Simulation summary

| Compound | Space group | System | measured | Method | Remark | Conduction-band effective mass [mₑ] |
|---|---|---|---|---|---|---|
| berlinite AlPO4 | P3221 | at 5 GPa | - | RPBE | - | 0.50 |
| ZrCoAs | F-43m | - | - | PBEsol | - | 2.40 |
| Rh2O3(III)-type In$_{2}$O$_{3}$ | - | shear strain of +2.25% between the [100] and [001] directions | unstrained In2O3 (cubic, Ia-3): electron mass = 0.3 m_e | r2SCAN | - | 0.18 |
| Al$_{2}$PbS$_{4}$ | Cccm, orthorhombic | - | - | PBEsol | - | 0.51 |
| InGa3Se3S | P3m1 | +2% biaxial strain in the (0001) plane, other dimensions held | - | r2SCAN+D3(BJ) | - | 0.17 |
| wurtzite AlN | - | +0.5% (10$\bar{1}$0) biaxial strain | - | revPBE+D3(BJ) | - | 0.32 |
| AlO$_{3}$Y | P3m1, trigonal | - | - | PBEsol | - | 0.38 |
| In2Al5AsSb4P2 | Cm | +1% uniaxial strain along [100] | - | r2SCAN | doubtful | 0.16 |
| AlBN$_{2}$ | R3m, rhombohedral | (0001)-plane biaxial strain: +2%, cell clamped out of plane | - | r2SCAN | - | 0.42 |
| GeO$_{4}$Si | Imm2, orthorhombic | - | - | PBEsol | - | 0.62 |
| ferroelectric LiTaO3 | R3c | +1.2% biaxial strain in the (11-20) plane | - | PBEsol | - | 0.84 |
| Al$_{3}$O$_{6}$Sc | R3, rhombohedral | -0.5% (0001) biaxial strain | - | LDA | - | 2.35 |
| HfO$_{8}$Sn$_{3}$ | P$\bar{4}$2m, tetragonal | - | - | r2SCAN | - | 0.26 |
| Li$_{2}$Se$_{4}$SnZn | I$\bar{4}$, tetragonal | +1% (001) biaxial strain | - | PBE | - | 0.26 |
| CdS$_{2}$Te$_{2}$Zn$_{3}$ | Cmm2, orthorhombic | uniaxially strained by +1.5% along [001], zero transverse strain | - | PBE | - | 0.09 |
| AlBa$_{2}$O$_{6}$Ta | Fm$\bar{3}$m, cubic | - | - | r2SCAN+rVV10 | - | 0.91 |
| GeN$_{2}$Sn | Ima2, orthorhombic | -1.5% (001) biaxial strain | - | GLLB-SC | - | 0.28 |
| GeSi2 | Cm | at 6 GPa | - | vdW-DF-cx | doubtful: the gap is so narrow that the bands may be inverted | 0.27 |
| CuBr | - | sheet | - | LDA | - | 0.38 |
| MgAl2O4 | R3m | -1% biaxial strain in the (0001) plane | - | LAK | - | 0.40 |
| Hf$_{3}$SSe$_{5}$ | P3m1, trigonal | - | - | LDA | doubtful: the gap is so narrow that the bands may be inverted | 0.41 |
| Cl$_{6}$K$_{3}$P | Fm$\bar{3}$m, cubic | - | - | r2SCAN | - | 0.67 |
| S$_{4}$Sc$_{2}$Zn | Fd$\bar{3}$m, cubic | - | - | PBEsol | - | 0.24 |
| alpha-O$_{8}$P$_{2}$Sr$_{3}$ | - | - | - | r2SCAN | - | 0.45 |